DFT (r2SCAN) run on amorphous indium zinc oxide with an atomic In:Zn ratio of 2:1, In atom (neighbours O at 2.11, 2.12, 2.16, 2.19, 2.19 and 2.32 Å; nearest metal Zn at 2.97 Å; 3.42 Å from the defect) at interstitial H (charge 0; as H on metal; nearest metals Zn at 1.7 Å, In at 2.1 Å, Zn at 3.0 Å, Zn at 3.3 Å and In at 3.4 Å) (remark: a learned potential made the glass; the structure isn't a minimum in HSE06; this form is never the stable one in HSE06) finished: s contribution to the local spin moment in the PAW sphere = -0.001 electrons, p-electron spin moment of the atom within its PAW sphere = -0.001 electrons, d spin density integrated over the atom's PAW sphere = 0.000 electrons
DFT (r2SCAN) run on S-doped GaN (P63mc, 1.39% of N sites substituted, 6.1×10²⁰ cm⁻³), periodic impurity array (q = 0), undoped r2SCAN latt. params., site sym. 3m (remark: not checked against measurements) finished: mean S nearest-neighbour bond length = 2.256 angstrom, min. NN distance of S = 2.251 angstrom, maximum S–ligand bond length = 2.270 angstrom, S off-center displacement = 0.02 angstrom, ⟨d_NN⟩ of the replaced atom in the pure host = 1.948 angstrom
r2SCAN ΔSCF on r2SCAN+rVV10 geometries run on α-cristobalite SiO2 (101) with silanol number α_OH = 4.9 nm⁻² (single silanols), C atom (in a molecule with no bond to the surface; bonded to 2 H, O and C) of intact adsorbed SiMe3(OEt), areal coverage of 0.61 per square nanometer (remark: its lab check passed, but had no case like this) finished: C 1s binding energy (referenced to the vacuum level of the adsorbate-free surface, calibrated to one measured line) = 292.08 eV
RPBE//r2SCAN+rVV10 run on (001)-(2×1) surface of Si, clean away from the reaction site, reaction SiH2Cl* → SiH2* + Cl* (decomposition of an adsorbed fragment; the group's Cl moves to a surface Si atom that is two bonds from its site, and its Si atom bonds to a surface Si atom that is bonded to its site) at neighbouring atoms of two dimers in one row (Si-SiH2Cl and Si-Cl), A = 2.36 nm² per surface cell (remark: r2SCAN+rVV10 missed its lab check on barriers; a spin crossing wasn't calculated; its electronic state is in doubt) finished: activation energy = 0.70 eV, reverse activation energy = 1.26 eV